Calculated properties

Task: estimate the HSE06 result for CuNiTaSi2 [I-4m2].
Answer: elastic stiffness coefficient c33 297.3 GPa, elastic stiffness coefficient c44 90.39 GPa, Voigt-Reuss-Hill Poisson ratio ν_VRH 0.331, longitudinal sound velocity vl (polycrystalline) 5.734 km s⁻¹, transverse elastic wave velocity in the polycrystal 2.883 km s⁻¹ and θD from the mean sound velocity 409.9 K

Q: What does rVV10 give for GdHBr2 [P63/mmc]?
A: The elastic stiffness coefficient c33 is 35.33 GPa, the elastic stiffness coefficient c44 is 8.22 GPa, the maximum spin magnetic moment on a single atom is 6.779 Bohr magnetons and the Voigt-Reuss-Hill Poisson ratio ν_VRH is 0.255.

Q: What does PBEsol give for BeCu2SiS4 [I-42m]?
A: The elastic stiffness coefficient c33 is 137.6 GPa, the elastic stiffness coefficient c44 is 57.83 GPa, the Voigt-Reuss-Hill Poisson ratio ν_VRH is 0.306, the longitudinal sound velocity vl (polycrystalline) is 6.429 km s⁻¹, the transverse elastic wave velocity in the polycrystal is 3.400 km s⁻¹ and the θD from the mean sound velocity is 446.2 K.

Q: What does HSE06 give for AlZr2Sc [P4/mmm]?
A: The elastic stiffness coefficient c33 is 133.2 GPa, the elastic stiffness coefficient c44 is 62.39 GPa, the Voigt-Reuss-Hill Poisson ratio ν_VRH is 0.287, the longitudinal sound velocity vl (polycrystalline) is 5.441 km s⁻¹, the transverse elastic wave velocity in the polycrystal is 2.976 km s⁻¹ and the θD from the mean sound velocity is 358.1 K.

Task: estimate the PBEsol result for VTaNbC3 [P-3m1].
Answer: elastic stiffness coefficient c33 565.5 GPa, elastic stiffness coefficient c44 256.0 GPa, Voigt-Reuss-Hill Poisson ratio ν_VRH 0.224, longitudinal sound velocity vl (polycrystalline) 7.962 km s⁻¹, transverse elastic wave velocity in the polycrystal 4.749 km s⁻¹ and θD from the mean sound velocity 720.1 K

Q: What does PBEsol give for TaAgAl [P4/nmm]?
A: The elastic stiffness coefficient c33 is 193.8 GPa, the elastic stiffness coefficient c44 is 61.52 GPa, the intraband plasma frequency ωp (isotropic average) is 4.497 eV, the in-plane Drude plasma frequency is 5.333 eV, the unscreened plasma frequency along c is 1.951 eV and the ρ × λ (directional average) is 13.84 10⁻¹⁶ Ω m².

Task: estimate the rVV10 result for Ge3S5Se [R3].
Answer: elastic stiffness coefficient c33 35.26 GPa, elastic stiffness coefficient c44 9.25 GPa and Voigt-Reuss-Hill Poisson ratio ν_VRH 0.270

Q: What does HSE06 give for AlNiMn [P4/nmm]?
A: The elastic stiffness coefficient c33 is 264.1 GPa, the elastic stiffness coefficient c44 is 135.5 GPa, the Voigt-Reuss-Hill Poisson ratio ν_VRH is 0.280, the longitudinal sound velocity vl (polycrystalline) is 6.851 km s⁻¹, the transverse elastic wave velocity in the polycrystal is 3.785 km s⁻¹ and the θD from the mean sound velocity is 559.2 K.

Q: What does PBEsol0+SOC give for CsBiSTe [R3m]?
A: The elastic stiffness coefficient c33 is 59.95 GPa, the elastic stiffness coefficient c44 is 20.37 GPa, the Voigt-Reuss-Hill Poisson ratio ν_VRH is 0.310, the longitudinal sound velocity vl (polycrystalline) is 2.956 km s⁻¹, the transverse elastic wave velocity in the polycrystal is 1.552 km s⁻¹ and the θD from the mean sound velocity is 159.2 K.

Task: estimate the PBEsol result for Pd5Sr [P6/mmm].
Answer: elastic stiffness coefficient c33 249.2 GPa, elastic stiffness coefficient c44 60.28 GPa, Voigt-Reuss-Hill Poisson ratio ν_VRH 0.308, longitudinal sound velocity vl (polycrystalline) 4.656 km s⁻¹, transverse elastic wave velocity in the polycrystal 2.451 km s⁻¹ and θD from the mean sound velocity 310.9 K

Q: What does HSE06 give for Ru5Nb [P-62m]?
A: The elastic stiffness coefficient c33 is 599.9 GPa, the elastic stiffness coefficient c44 is 172.2 GPa, the Voigt-Reuss-Hill Poisson ratio ν_VRH is 0.273, the longitudinal sound velocity vl (polycrystalline) is 6.760 km s⁻¹, the transverse elastic wave velocity in the polycrystal is 3.775 km s⁻¹ and the θD from the mean sound velocity is 520.1 K.

Q: What does HSE06 give for MgAuCaSi2 [I-4m2]?
A: The elastic stiffness coefficient c33 is 158.7 GPa, the elastic stiffness coefficient c44 is 58.08 GPa, the Voigt-Reuss-Hill Poisson ratio ν_VRH is 0.242, the longitudinal sound velocity vl (polycrystalline) is 5.098 km s⁻¹, the transverse elastic wave velocity in the polycrystal is 2.974 km s⁻¹ and the θD from the mean sound velocity is 365.8 K.

Task: estimate the N12 result for Sc2Sr3O5Se [P4/mmm].
Answer: elastic stiffness coefficient c33 130.1 GPa, elastic stiffness coefficient c44 4.66 GPa, Voigt-Reuss-Hill Poisson ratio ν_VRH 0.385, longitudinal sound velocity vl (polycrystalline) 5.155 km s⁻¹, transverse elastic wave velocity in the polycrystal 2.229 km s⁻¹ and θD from the mean sound velocity 296.0 K

Task: estimate the PBEsol result for Ge3C [P-3m1].
Answer: elastic stiffness coefficient c33 229.3 GPa, elastic stiffness coefficient c44 45.57 GPa, Voigt-Reuss-Hill Poisson ratio ν_VRH 0.253, longitudinal sound velocity vl (polycrystalline) 5.122 km s⁻¹, transverse elastic wave velocity in the polycrystal 2.947 km s⁻¹ and θD from the mean sound velocity 376.1 K

Task: estimate the PBEsol result for VPt3Zn2 [P4/mmm].
Answer: elastic stiffness coefficient c33 286.0 GPa, elastic stiffness coefficient c44 98.43 GPa, Voigt-Reuss-Hill Poisson ratio ν_VRH 0.316, longitudinal sound velocity vl (polycrystalline) 4.726 km s⁻¹, transverse elastic wave velocity in the polycrystal 2.452 km s⁻¹ and θD from the mean sound velocity 339.6 K

Q: What does PBEsol give for Sc7ZrAs4 [I-42m]?
A: The elastic stiffness coefficient c33 is 221.6 GPa, the elastic stiffness coefficient c44 is 58.61 GPa, the Voigt-Reuss-Hill Poisson ratio ν_VRH is 0.240, the longitudinal sound velocity vl (polycrystalline) is 5.887 km s⁻¹, the transverse elastic wave velocity in the polycrystal is 3.445 km s⁻¹ and the θD from the mean sound velocity is 424.0 K.